Calculated properties

Crystal & Space group & Functional & Remark & Average of the 4 shortest interatomic distances from the Sn site [Å] \\
\hline
SnSiO4 & P2 & GGA-PBEsol & - & 1.943 \\
tin(IV) oxide (SnO2) & C2/c, No. 15 & GGA-PBE & - & 2.007 \\
Sn7Si5 & Cm & r²SCAN & - & 2.701 \\
Ge5SnN8 & Pm & GGA-PBEsol & - & 1.991 \\
SnSiN2O & Cc & GGA-PBEsol & - & 2.012 \\
O4SnZn3 & Cm, No. 8 & GGA-PBEsol & - & 2.259 \\
LaSn2TaO6 & C2/m & GGA-PBEsol & - & 2.327 \\
CdO4SnZn2 & Pm, No. 6 & GGA-PBE & - & 2.224 \\
Cl2N2SnTi & Pmm2, No. 25 & PBE+D3(BJ) & doubtful & 2.135 \\
MgSnZn2O4 & Cm & GGA-PBEsol & - & 2.254 \\
O8Si2SnZr & Pm, No. 6 & GGA-PBEsol & - & 2.001 \\
Si2Sn & Cm, No. 8 & GGA-PBEsol & - & 2.590 \\
O6Si2Sn & C2, No. 5 & GGA-PBEsol & - & 1.938 \\
ordered Ge1.5Sn1.5N4 & Pm, No. 6 & DFT-LDA & - & 1.994 \\
SiSn & Cm & r²SCAN & - & 2.695 \\
Si11Sn & Cm, No. 8 & GGA-PBE & - & 2.561 \\